Simulation summary

Crystal	Symmetry	System	Theory	Remark	Result
ionizing electron–PCl2(SH) collision in the gas phase that yields the PCl2 cation, a neutral SH fragment and 2 free electrons	-	-	PBE0-D3(BJ)//ωB97X-D3(BJ)	not checked against measurements	thermochemical threshold energy at 0 K 11.31 eV
alpha-aluminium oxide	R-3c, no. 167	C atom occupying an Al lattice site (CAl)	DD-RSH-CAM	this charge state isn't settled	distance from the C atom to its nearest neighbour, O (charge +1) 1.28 Å; displacement of the C atom from the lattice site (charge +1) 0.86 Å; distance from the C atom to its nearest neighbour, O (charge 0) 1.39 Å; displacement of the C atom from the lattice site (charge 0) 0.65 Å; distance from the C atom to its nearest neighbour, O (charge -2) 1.16 Å; displacement of the C atom from the lattice site (charge -2) 1.72 Å
gaseous CHF=CF	-	name: 1,2-difluorovinyl radical	binary-encounter-Bethe (BEB) theory on Hartree-Fock orbitals with an ωB97M-V threshold	not checked against measurements	total electron-impact ionization cross section at 12 eV 0.0965 Å²; total electron-impact ionization cross section at 15 eV 0.390 Å²; total electron-impact ionization cross section at 20 eV 0.972 Å²; total electron-impact ionization cross section at 30 eV 2.54 Å²; total electron-impact ionization cross section at 50 eV 4.34 Å²; total electron-impact ionization cross section at 70 eV 5.06 Å²
adsorbate-free Ir (111) facet	-	O atom (in CO; bonded to C) of the adsorbed product of the step CoCp(CO)2 → Co(C5H5)(CO)* + CO*, areal coverage of 0.98 per square nanometer	r2SCAN+rVV10	the product may have lower forms	bond length O-C 1.19 Å; height above the adsorbate-free surface's top heavy atom 2.6 Å
α-cristobalite SiO2(101) with 4.9 Si-H per nm²	-	etch step (*O)3SiH + HF(g) + H2O(g) → (*O)3SiF + H2(g) + H2O(g) (HF replacing H, with H2O as the proton's relay), A_cell = 1.63 nm²	HSE06-D3(BJ)//r2SCAN+rVV10 with a ωB97M-V cluster correction	r2SCAN+rVV10 missed its lab check on barriers	activation barrier (from the adsorbed state) 1.37 eV; transition-state energy (relative to the separated reactants) 0.66 eV; reverse barrier (from the adsorbed products) 2.30 eV
CoSi2	Fm-3m	Al migration by the vacancy mechanism, on Si's site, paired with a vacancy of Si	optB86b-vdW on r2SCAN geometries	the same calculation in r2SCAN missed its lab check; a structure wasn't relaxed in its final electronic state; a saddle isn't fully relaxed; an upper bound	activation energy of diffusion at a fixed vacancy concentration 1.61 eV
hydroxylated m-HfO2(-111) (2.3 terminal and 2.3 bridging OH nm⁻²) after exchange of 1.5 OH nm⁻² for Cl	-	1.31 nm² slab cell	r2SCAN+rVV10	-	highest occupied level of the slab (relative to vacuum) -6.96 eV; lowest unoccupied level of the slab (relative to vacuum) -2.22 eV
electron-induced heterolysis Sb(OH)3 → Sb(OH)2⁺ + OH⁻ in the gas phase	-	-	ωB97M-V//ωB97X-D3(BJ)	not checked against measurements	thermochemical threshold energy at 0 K 9.52 eV
C dangling bond back-bonded to three Si atoms near the interface of SiO2 on the polar faces of 4H-SiC (model 4)	-	0.8 Å into the 4H-SiC from interface 2, the C face, (000-1), of 4H-SiC against SiO2, total charge 0, reaction: C• + H2 → C-H + H	HSE	one path at one site in one model; this method missed its lab check	energy of the initial state relative to the neutral dangling bond alone and H2 in the gas 0.70 eV; energy of the transition state relative to the neutral dangling bond alone and H2 in the gas 0.80 eV; reaction energy from separated reactants to separated products 0.16 eV
amorphous Ta2O5 with 4.7 OH per nm²	-	HfCl4 adsorbed on a full inhibitor layer of trimethoxy(propyl)silane (bound by Si(nPr)(OMe)3 + H* → SiC5H13O2* + CH4O; 1.6 per nm²), less one molecule per cell,, 1.27 nm² cell, gas at 10 Pa	transition-state theory on r2SCAN+rVV10	not checked against measurements; one patch of a glass that a learned potential made; the slab has a lower form; with estimated vibrations	log10 of the equilibrium fractional coverage by the intact molecule, ignoring reactions (250 °C) 0.0
beta-trisilicon tetranitride	-	Rh interstitial (Rh_i), net magnetization 2 μB (q = +1), 1 μB (q = 0)	HISS	such values missed their lab check	emission width at 0 K (electron capture at charge +1) 0.56 eV; emission width at 0 K (hole capture at charge 0) 0.59 eV
gaseous V(NEtMe)2⁻	-	quintet, anion of: bis(ethylmethylamido)vanadium	ωB97X-D3(BJ)	-	zero-point energy 5.911 eV
reaction Rh(acac)(CO)2* → Rh(CH3C(O)CHC(CH2)O)(CO)2* + H* on Rh(111) precovered with 3.8 NH per nm²	-	1.57 nm² cell, acac: acetylacetonate	optB88-vdW//rev-vdW-DF2	the same calculation in rev-vdW-DF2 missed its lab check on clean surfaces' barriers	activation barrier from the adsorbed reactant 0.51 eV; energy of the transition state relative to the gas-phase reactant -2.41 eV; energy of the transition state less that on the clean surface, both relative to the gas 0.44 eV
gaseous SbMe	-	name: methylantimony	ωB97M-V without VV10//ωB97X-D3(BJ)	not checked against measurements	mean static electronic polarizability 8.83 Å³
NiAl	Pm-3m	under a constant hydrostatic pressure of 8 GPa, in tension along [111], other stresses relaxed, stress and strain counted from the hydrostatic state	RPBE	not checked against measurements; in r2SCAN an instability sets in before the peak	ideal tensile strength (first peak of the true stress) 25.2 GPa; engineering tensile strain at the peak stress 25 %
Pt2Al3	P-3m1, no. 164	O interstitial (O_i)	r2SCAN + defect scattering theory	not checked against measurements	residual resistivity in the dilute limit (averaged over directions) 28.3 μΩ cm per at.%; residual resistivity in the dilute limit (along a) 22.0 μΩ cm per at.%; residual resistivity in the dilute limit (along c) 41.0 μΩ cm per at.%
single Ne atom interacting with a perfect free-standing monolayer of 1H-MoS2	-	-	RPBE-D3(0) on r2SCAN+rVV10 geometries	r2SCAN+rVV10 missed its lab check on the few such cases measured; partly strain, at r2SCAN+rVV10's lattice constant	energy relative to the free gas (at the transition state for passing through) 8.57 eV; barrier to pass through the sheet from its physisorption well 8.61 eV; barrier from its well within the opening to the highest point of its way through 0.002 eV
aqueous reaction SiH(OH)2-NHSiH3 + F⁻ (Si–N cleavage, SiN_x cluster model)	-	3 additional explicit water molecules, 1 M etchant, associative mechanism	ωB97M-V/C-PCM//B3LYP-D4	this method missed its lab check; ωB97M-V's Si-N barriers are far below those from measured etch rates	Gibbs energy barrier at 25 °C (largest rise from the reactants or any minimum reached first) 58.5 kJ/mol; log10 of the Eyring rate per bond in s⁻¹ (25 °C, 1 mol/L of etchant) 2.5
reaction of the OH⁻ anion with Si(OSiH3)2(OCH3)–OSiH3 (model compound for SiO2) that cleaves the Si–O linkage in water	-	3 additional explicit water molecules, 1 M etchant, associative mechanism	ωB97M-V/SMD//B3LYP-D4	this method missed its lab check	Gibbs energy barrier at 25 °C (largest rise from the reactants or any minimum reached first) 52.6 kJ/mol; log10 of the Eyring rate per bond in s⁻¹ (25 °C, 1 mol/L of etchant) 3.6; log10 of the second-order Eyring rate constant per bond in L mol⁻¹ s⁻¹ (25 °C, dilute limit) 3.6
pair of neutral C and Ag atoms in vacuum	-	in the lowest electronic state located	scalar-relativistic r2SCAN	-	energy of the next electron configuration found above the lowest (0.4 Å apart) 0.77 eV; energy of the next electron configuration found above the lowest (0.45 Å apart) 0.95 eV; energy of the next electron configuration found above the lowest (0.6 Å apart) 0.18 eV; energy of the next electron configuration found above the lowest (0.7 Å apart) 0.36 eV; energy of the next electron configuration found above the lowest (0.8 Å apart) 0.29 eV; energy of the next electron configuration found above the lowest (0.9 Å apart) 0.15 eV
rock-salt magnesia	-	La atom occupying a Mg lattice site (LaMg), [defect] = 1×10²⁰ cm⁻³, q = +1, ignoring scattering from mobile carriers	PBEsol (partly with r2SCAN force constants) + T-matrix and Boltzmann transport	the same calculation in r2SCAN missed its lab check on dopants that give free carriers; the defect's scattering is probably a little low	lattice thermal conductivity at 300 K (with only the defect's force-constant change) 38.3 W/(m K)
amorphous TiO2 surface bearing 4.1 OH groups per nm²	-	reaction O-H* + Ru(EtCp)2 → O-Ru(EtCp)* + EtCpH (Ru(EtCp)2 = bis(ethylcyclopentadienyl)ruthenium) at a full inhibitor layer of pyridine (bound by pyridine + H* → C5H6N*; 1.4 per nm²), 10 Pa gas pressure, 1.46 nm² cell	transition-state theory on optB88-vdW//r2SCAN+rVV10	not checked against measurements; one patch of a glass that a learned potential made; the reference layer relaxed to a lower form; with estimated vibrations	log10 of the net rate per site in s⁻¹, ignoring competing reactions (150 °C) -14.1; log10 of the net rate per site in s⁻¹, ignoring competing reactions (250 °C) -11.7; log10 of the net rate per site in s⁻¹, ignoring competing reactions (350 °C) -10.1
the gas-phase dissociation H3PO3 → HOPHO + OH	-	parent molecule: phosphonic acid	B2GP-PLYP-D3(BJ)//ωB97X-D3(BJ)	not checked against measurements	bond dissociation energy at 0 K 5.00 eV
Ru self-diffusion along the Σ7 (0001) twist grain boundary in hcp Ru	-	-	RPBE	the same calculation in r2SCAN missed its lab check	activation energy including any defect formation (along [3-1-20]) 3.25 eV; activation energy including any defect formation (along [-15-40]) 3.25 eV; activation energy in the easiest direction minus the bulk's -1.65 eV